1. amorphous InGaZnO4 (cooled at 3 K/ps), O atom (neighbours Ga at 1.92 Å (which has 5 O), Zn at 1.97 Å (3 O), In at 2.30 Å (5 O), In at 2.37 Å (6 O); 3.67 Å from the defect) at an O vacancy (charge +2; the missing O was bonded to 1 In, 1 Ga and 1 Zn; nearest metals Zn at 2.3 Å, Zn at 2.8 Å, Ga at 3.0 Å, Ga at 3.0 Å and In at 3.2 Å): DFT (r2SCAN) (remark: such values missed their lab check; a learned potential made the glass) ¹⁷O quadrupolar coupling constant C_Q 2.23 MHz, ηQ 0.52
2. polar orthorhombic (Pca2_1) Hf0.5Zr0.5O2, Y on 6.25% of cation sites, Ti on 3.12% of cation sites, compensating O vacancies on 1.56% of O sites, stress-free, one quasi-random Zr15Hf14Y2TiO63 cell, single domain, axis 1 the long one and 3 along the polarization as counted from fluorite: DFT-PBEsol (remark: not checked against measurements) elastic constant C44 77 GPa, elastic constant C55 75 GPa, elastic constant C66 112 GPa
3. the aqueous equilibrium [Co(H2O)6]²⁺ + C5H7O2⁻ ⇌ [Co(C5H7O2)(H2O)4]⁺ + 2 H2O, ligand, in any protonation state: acetylacetonate: r²SCAN-D4/SMD//B3LYP-D4 with 12 explicit outer waters (remark: the same calculation in ωB97M-V/SMD missed its lab check; the method's mean absolute error on like measurements is 1.9 log units) decadic logarithm of the complexation constant at 25 °C 9.4
4. the gas-phase dissociation CoCp(CO)(N2) → Co(CO)(N2) + Cp: r²SCAN-D4//ωB97X-D3(BJ) (remark: not checked against measurements; a ground state's spin is unsure) BDE at 0 K 3.27 eV